First-principles data

PBEsol ΔSCF on r2SCAN geometries gives the N–Si complex (N_O–Si_La) in A-type lanthana (charge +2, on the O site with 4 La at 2.37 to 2.45 Å, atom: Si with 3 O at 1.65 to 1.67 Å and 1 N at 1.77 Å, part of the defect) (remark: such values missed their lab check; the frozen core may make Si's shifts 10 to 20% too large) a ΔEB(Si 2p) relative to Si_La (q = +1) of -0.11 eV.

PBEsol ΔSCF on HSE06 geometries gives a Si atom (bonded to 2 O at 1.64 to 1.66 Å, 1 C at 1.97 Å and 1 Si at 2.48 Å; 1.4 Å from the defect's centre; 1.6 Å into the amorphous SiO2 from the interface) at an O vacancy (charge 0; 2.6 Å into the amorphous SiO2 from the interface) in a stack of SiO2/4H-SiC(1-100) (remark: atoms' shifts narrowly missed their lab check; one small model of the interface; the frozen core made Si's shifts 12% too large in test molecules; includes this model's interface dipole) a Si 2p core-level shift (CLS) referenced to the average binding energy inside the 4H-SiC with the defect absent of 1.25 eV, an initial-state part of ΔEB(Si 2p) w.r.t. the mean EB of interior sites in 4H-SiC with the defect absent of 0.74 eV and a Si 2p binding energy shift due to final-state effects, relative to the average inside the 4H-SiC with the defect absent of 0.51 eV.

PBEsol ΔSCF on r2SCAN geometries gives the Si–Si complex (Si_Ga–Si_Ga) in zinc-blende gallium(III) phosphide in No. 216 (charge 0, atom: Si with 3 P at 2.25 to 2.26 Å and 1 Si at 2.54 Å, part of the defect) (remark: such values missed their lab check; one k-point can split like atoms by about 0.3 eV; the frozen core may make Si's shifts 10 to 20% too large) a ΔEB(Si 2p) relative to Si_Ga (q = +1) of -1.24 eV.

HSE06 ΔSCF predicts that a Si atom (bonded to 1 N at 1.83 Å and 3 Si at 2.34 to 2.47 Å; bonded to the added N; 1.7 Å into the Si from the interface) at a Si dangling bond (backed by three Si) with N in place of the Si (charge 0; 1.0 Å into the Si from the interface) in a stack of HfO2-on-silicon system with (001) substrate orientation (remark: atoms' shifts narrowly missed their lab check; one small model of the interface; the frozen core made Si's shifts 12% too large in test molecules) has a Si 2p binding energy minus its mean over interior atoms of the silicon without the defect of 1.02 eV.

PBEsol ΔSCF on r2SCAN geometries predicts that Os on Si's site in 4H-SiC in P63mc (4H polytype, charge 0, on the Si site with 4 C at 1.89 to 1.90 Å, atom: Si with 4 C at 1.86 to 1.89 Å, 3.1 Å from the defect) (remark: such values missed their lab check; the frozen core may make Si's shifts 10 to 20% too large) has a ΔEB(Si 2p) relative to the same site in the perfect lattice of -0.14 eV and a Si 2p binding energy minus its site-averaged value in the defect-free lattice of -0.16 eV.

r2SCAN ΔSCF on HSE06+D3(BJ) geometries predicts that a Si atom (bonded to 4 O at 1.58 to 1.80 Å; 2.7 Å from the defect's centre; 3.8 Å into the amorphous SiO2 from the interface) at an O vacancy (charge +2; 1.8 Å into the amorphous SiO2 from the interface) in a stack of amorphous SiO2 on single-layer MoS2 (remark: atoms' shifts narrowly missed their lab check; one small model of the interface; includes a wider rearrangement of the stack; the frozen core made Si's shifts 12% too large in test molecules) has a Si 2p core-level shift relative to the same atom in the defect-free structure of 2.11 eV.

HSE06 ΔSCF gives a Si atom (bonded to 1 F at 1.59 Å, 2 O at 1.60 to 1.61 Å and 1 Si at 2.32 Å; bonded to the added F; 1.3 Å into the amorphous SiO2 from the interface) at a Si dangling bond (backed by two O and one Si) with added F (charge 0; 1.7 Å into the amorphous SiO2 from the interface) in a stack of SiO2 on Si(110) (remark: atoms' shifts narrowly missed their lab check; one small model of the interface; the frozen core made Si's shifts 12% too large in test molecules) a Si 2p core-level shift relative to the same atom in the defect-free structure of 0.85 eV.

PBEsol ΔSCF on HSE06 geometries predicts that a Si atom (bonded to 1 H at 1.48 Å and 3 Si at 2.32 to 2.35 Å; bonded to the added H; 4.7 Å into the Si0.75Ge0.25 from the Si0.75Ge0.25/SiO2 interface at the channel's upper face) at N on Si's site with added H (charge 0; 3.2 Å into the Si0.75Ge0.25 from the Si0.75Ge0.25/SiO2 interface at the channel's upper face) in a stack of HfO2/SiO2/Si0.75Ge0.25(001) (channel strained to Si) (remark: atoms' shifts narrowly missed their lab check; one small model of the interface; the alloy is an ordered stand-in; the frozen core made Si's shifts 12% too large in test molecules) has a ΔEB(Si 2p) with respect to the mean EB inside the Si0.75Ge0.25 without the defect of -0.18 eV, an initial-state component of the Si 2p binding-energy shift, referenced to the average peak position inside the pristine Si0.75Ge0.25 of -0.39 eV and a Si 2p final-state shift vs. the average peak position in the interior of the pristine Si0.75Ge0.25 of 0.21 eV.

HSE06 ΔSCF predicts that a Si atom (bonded to 3 O at 1.62 to 1.65 Å and 1 Ga at 2.48 Å; 1.7 Å from the defect's centre; 1.7 Å into the amorphous SiO2 from the interface at the Ga face (0001) of GaN) at an O vacancy (charge 0; 0.7 Å into the amorphous SiO2 from the interface at the Ga face (0001) of GaN) in a stack of SiO2/GaN stack with interfaces on the polar GaN faces (remark: atoms' shifts narrowly missed their lab check; one small model of the interface; the frozen core made Si's shifts 12% too large in test molecules) has a ΔEB(Si 2p) referenced to the average line position inside the a-SiO2 layer without the defect of -1.57 eV.

HSE06 ΔSCF predicts that a Si atom (bonded to 1 H at 1.47 Å, 2 O at 1.65 to 1.67 Å and 1 N at 1.78 Å; bonded to the added H; 2.5 Å into the amorphous Si4O5N2 from the interface) at an O vacancy with added H (charge -1; 2.1 Å into the amorphous Si4O5N2 from the interface) in a stack of Si4O5N2-on-silicon system with (001) substrate orientation (remark: atoms' shifts narrowly missed their lab check; one small model of the interface; the frozen core made Si's shifts 12% too large in test molecules) has a Si 2p core-level shift relative to the same atom in the defect-free structure of -0.88 eV.

r2SCAN ΔSCF predicts that the Mg–Si complex (Mg_Al–Si_Al) in rhombohedral LAO in No. 167 (charge 0, atom: Si with 6 O at 1.75 to 1.83 Å, part of the defect) (remark: such values missed their lab check; the frozen core may make Si's shifts 10 to 20% too large) has a ΔEB(Si 2p) relative to Si_Al (q = +1) of -0.21 eV, an initial-state term of ΔEB(Si 2p) (reference: Si on the Al site, defect charge +1) of -0.22 eV and a final-state component of the Si 2p CLS (vs. Si_Al with q = +1) of 0.01 eV.

HSE06 ΔSCF predicts that a Si atom (bonded to 3 O at 1.59 Å and 1 Cl at 2.12 Å; bonded to the added Cl; 1.8 Å into the amorphous SiO2 from the interface) at an O vacancy with added Cl (charge +1; 0.4 Å into the amorphous SiO2 from the interface) in a stack of amorphous InGaZnO4 capped with amorphous SiO2 (model no. 2) (remark: atoms' shifts narrowly missed their lab check; one small model of the interface; includes a wider rearrangement of the stack; the frozen core made Si's shifts 12% too large in test molecules) has a Si 2p core-level shift relative to the same atom in the defect-free structure of 0.85 eV.

r2SCAN ΔSCF on HSE06 geometries predicts that a Si atom (bonded to 3 O at 1.65 to 1.68 Å and 1 Si at 2.38 Å; 1.3 Å from the defect's centre; 1.5 Å into the amorphous SiO2 from the interface) at an O vacancy (charge -1; spin moment 1 μB; 0.4 Å into the amorphous SiO2 from the interface) in a stack of layer of SiO2 on top of Si3N4 (remark: atoms' shifts narrowly missed their lab check; one small model of the interface; the mean of any spin-split line; the carrier is trapped on other atoms nearby; the frozen core made Si's shifts 12% too large in test molecules) has a Si 2p core-level shift relative to the same atom in the defect-free structure of -1.57 eV.

r2SCAN ΔSCF gives an Ir dopant on a Si site in zinc-blende SiGe (an ordered alloy, charge -1, atom: Si with 4 Ge at 2.39 to 2.40 Å, 4.1 Å from the defect) (remark: such values missed their lab check; metastable, as the same atoms form a lower defect; the ground state's spin is unsure; one k-point can split like atoms by about 0.3 eV; the frozen core may make Si's shifts 10 to 20% too large) a Si 2p binding energy shift with respect to the pristine bulk of -0.47 eV, a Si 2p initial-state CLS vs. defect-free bulk of -0.43 eV and a final-state contribution to the Si 2p core-level shift relative to the perfect crystal of -0.04 eV.

r2SCAN ΔSCF predicts that an Au dopant on a Si site in beta-silicon nitride in No. 176 (charge -3, atom: Si with 4 N at 1.62 to 1.77 Å, 3.5 Å from the defect) (remark: such values missed their lab check; the frozen core may make Si's shifts 10 to 20% too large) has a Si 2p binding energy shift with respect to the pristine bulk of -2.16 eV, a Si 2p initial-state CLS vs. defect-free bulk of -2.11 eV and a final-state contribution to the Si 2p core-level shift relative to the perfect crystal of -0.05 eV.

HSE06 ΔSCF predicts that a Si atom (bonded to 3 O at 1.58 to 1.62 Å and 1 Cl at 2.00 Å; bonded to the added Cl; 4.2 Å into the amorphous SiO2 from the interface) at a Si dangling bond (backed by three O) with added Cl (charge 0; 4.6 Å into the amorphous SiO2 from the interface) in a stack of SiO2 on Si0.75Ge0.25(110) strained to Si (remark: atoms' shifts narrowly missed their lab check; one small model of the interface; the frozen core made Si's shifts 12% too large in test molecules; includes this model's interface dipole) has a ΔEB(Si 2p) with respect to the mean EB inside the Si0.75Ge0.25 without the defect of 3.66 eV.

PBEsol ΔSCF on r2SCAN geometries gives the Sb–Si complex (Sb_Ge–Si_Ge) in rutile germania (charge +1, atom: Si with 6 O at 1.76 to 1.85 Å, part of the defect) (remark: such values missed their lab check; the frozen core may make Si's shifts 10 to 20% too large) a ΔEB(Si 2p) relative to Si_Ge (q = 0) of 0.37 eV.

HSE06 ΔSCF predicts that a Si atom (bonded to 4 N at 1.66 to 1.76 Å; 3.4 Å from the defect's centre; 3.3 Å into the amorphous Si3N4 from the interface at the N face (000-1) of Al0.25Ga0.75N) at an N vacancy (charge -1; 4.0 Å into the amorphous Si3N4 from the interface at the N face (000-1) of Al0.25Ga0.75N) in a stack of Si3N4/Al0.25Ga0.75N stack with interfaces on the polar Al0.25Ga0.75N faces (remark: atoms' shifts narrowly missed their lab check; one small model of the interface; a bond of the stack has broken; the frozen core made Si's shifts 12% too large in test molecules) has a Si 2p core-level shift relative to the same atom in the defect-free structure of -0.32 eV.

HSE06 ΔSCF predicts that a Si atom (bonded to 2 Si at 2.37 to 2.49 Å and 1 Ge at 2.44 Å; 1.9 Å from the defect's centre; 3.6 Å into the Si0.5Ge0.5 from the interface) at a Si vacancy (charge -2; 4.9 Å into the Si0.5Ge0.5 from the interface) in a stack of epi-Si0.5Ge0.5 on (001) Si with no strain relaxation (remark: atoms' shifts narrowly missed their lab check; one small model of the interface; the frozen core made Si's shifts 12% too large in test molecules) has a ΔEB(Si 2p) with respect to the mean EB inside the Si0.5Ge0.5 without the defect of -0.32 eV.

r2SCAN ΔSCF gives the Lu–Si complex (Lu_Hf–Si_Hf) in baddeleyite-type hafnia (charge -1, atom: Si with 4 O at 1.63 to 1.71 Å, part of the defect) (remark: such values missed their lab check; the frozen core may make Si's shifts 10 to 20% too large) a ΔEB(Si 2p) relative to Si_Hf (q = 0) of -0.34 eV, an initial-state term of ΔEB(Si 2p) (reference: Si on the Hf site, defect charge 0) of -0.38 eV and a final-state component of the Si 2p CLS (vs. Si_Hf with q = 0) of 0.04 eV.

PBEsol ΔSCF on HSE06 geometries gives a Si atom (bonded to 4 Si at 2.36 to 2.37 Å; 4.1 Å from the defect's centre; 0.7 Å into the Si from the interface) at interstitial H (charge +1; 1.3 Å into the Si from the interface) in a stack of pseudomorphic Si/Si0.75Ge0.25(001) (remark: atoms' shifts narrowly missed their lab check; one small model of the interface; the frozen core made Si's shifts 12% too large in test molecules; includes this model's interface dipole) a ΔEB(Si 2p) with respect to the mean EB inside the Si0.75Ge0.25 without the defect of 0.25 eV, an initial-state component of the Si 2p binding-energy shift, referenced to the average peak position inside the pristine Si0.75Ge0.25 of 0.23 eV and a Si 2p final-state shift vs. the average peak position in the interior of the pristine Si0.75Ge0.25 of 0.02 eV.

r2SCAN ΔSCF on HSE06 geometries predicts that a Si atom (bonded to 4 O at 1.58 to 1.68 Å; 2.8 Å from the defect's centre; 1.5 Å into the amorphous SiO2 from the SiO2/HfO2 interface nearest the channel's upper face) at an O vacancy (charge +2; 0.6 Å into the amorphous SiO2 from the SiO2/HfO2 interface nearest the channel's upper face) in a stack of HfO2/SiO2 (IL)/Si(110) (remark: atoms' shifts narrowly missed their lab check; one small model of the interface; includes a wider rearrangement of the stack; the frozen core made Si's shifts 12% too large in test molecules; includes this model's interface dipole) has a Si 2p binding energy minus its mean over interior atoms of the silicon without the defect of 4.70 eV.

r2SCAN ΔSCF on HSE06 geometries predicts that a Si atom (bonded to 1 H at 1.48 Å, 2 O at 1.62 to 1.63 Å and 1 Si at 2.38 Å; bonded to the added H; 0.2 Å into the amorphous SiO2 from the Si/SiO2 interface at the channel's upper face) at interstitial H (charge 0; spin moment 1 μB; 1.3 Å into the amorphous SiO2 from the Si/SiO2 interface at the channel's upper face) in a stack of ZrO2/SiO2 on Si(001) (remark: atoms' shifts narrowly missed their lab check; one small model of the interface; the mean of any spin-split line; the frozen core made Si's shifts 12% too large in test molecules) has a Si 2p core-level shift relative to the same atom in the defect-free structure of 0.30 eV.

HSE06 ΔSCF gives a Si atom (bonded to 3 O at 1.62 to 1.66 Å and 1 Si at 2.49 Å; 1.5 Å from the defect's centre; 0.5 Å into the amorphous SiO2 from the SiO2/Hf0.5Zr0.5O2 interface nearest the channel's lower face) at an O vacancy (charge 0; 1.7 Å into the amorphous SiO2 from the SiO2/Hf0.5Zr0.5O2 interface nearest the channel's lower face) in a stack of Hf0.5Zr0.5O2/SiO2 (IL)/Si(001) (remark: atoms' shifts narrowly missed their lab check; one small model of the interface; the frozen core made Si's shifts 12% too large in test molecules) a Si 2p core-level shift relative to the same atom in the defect-free structure of -0.78 eV.